Formula; System; Functional; Remark; Log10 of the zero-point-corrected reverse rate per second (at 125 °C); Log10 of the zero-point-corrected reverse rate per second (at 400 °C)
an As dangling bond (backed by two Ga) near the interface of Al2O3 on As-terminated GaAs(001); 0.7 Å into the GaAs from interface 1, the upper As-terminated (001) face of GaAs against Al2O3, total charge +1, reaction: As-H + H on an anion → bare As + H2; r2SCAN + transition-state theory with a kT/h prefactor; "one path at one site in one model; the bonds that change differ from those named; not checked against measurements"; -13.9; -2.7
an O vacancy near the interface of HfO2/SiO2 on Si(001); 1.1 Å into the amorphous HfO2 from interface 2, the first interface of SiO2 with HfO2, total charge +1, reaction: H in the O vacancy → the vacancy + H on a nearby anion; HSE06 + transition-state theory with a kT/h prefactor; "one path at one site in one model; the products have a lower arrangement; not checked against measurements"; 8.1; 10.3
Si₄O₅N₂ on a Si(001) substrate; Si dangling bond (backed by three Si, a model of the Pb1 centre) near the interface, 1.0 Å into the Si from interface 2, total charge 0, reaction: Si-H → bare Si + H in a nearby bond; RPBE + transition-state theory with a kT/h prefactor; "one path at one site in one model; the products have a lower arrangement; the same calculation in HSE06 missed its lab check"; 10.8; 11.9
a Si dangling bond (backed by two Ge and one O) near the interface of HfO2/SiO2 on Si0.75Ge0.25(001) strained to Si; 0.4 Å into the Si0.75Ge0.25 from interface 4, the lower (001) face of Si0.75Ge0.25 against SiO2, total charge -1, reaction: Si-H + H in a bond of the channel → bare Si + H2; HISS + transition-state theory with a kT/h prefactor; "one path at one site in one model; the bonds that change differ from those named; the products have a lower arrangement; the same calculation in HSE06 missed its lab check"; 3.7; 7.7
three-coordinated Si defect (2 × Si, 1 × O neighbors) near the interface of Si(001) with SiO₂; 1.2 Å into the Si from interface 1, total charge 0, reaction: Si• + H2S → Si-SH + H; HSE06 + transition-state theory with a kT/h prefactor; "one path at one site in one model; the bonds that change differ from those named; the released atom ends up bonded, not free; not checked against measurements"; 1.6; 6.4
a regular Si-Si bond near the interface of SiO2 on Si0.75Ge0.25(001) strained to Si; 1.6 Å into the Si0.75Ge0.25 from interface 1, total charge 0, reaction: Si-Si + HF → Si-F + H-Si; HSE06 + transition-state theory with a kT/h prefactor; "one path at one site in one model; the products have a lower arrangement; not checked against measurements"; -7.2; 1.3
regular Hf-O bond near the interface of monoclinic HfO2(001) on amorphous SiO2; 0.3 Å into the monoclinic HfO2 from interface 1, total charge 0, reaction: Hf-O + HF → Hf-F + H-O; r2SCAN+rVV10 + transition-state theory with a kT/h prefactor; "one path at one site in one model; the bonds that change differ from those named; not checked against measurements"; 10.0; 11.4
O vacancy in the vicinity of the a-InGaZnO₄/a-SiO₂ interface; 2.2 Å into the amorphous InGaZnO4 from interface 1, total charge +1, reaction: H in the O vacancy → the vacancy + H on a nearby anion; HISS + transition-state theory with a kT/h prefactor; "one path at one site in one model; an end point may not be fully relaxed; may include a change elsewhere in the stack; the products have a lower arrangement; not checked against measurements"; -2.8; 3.9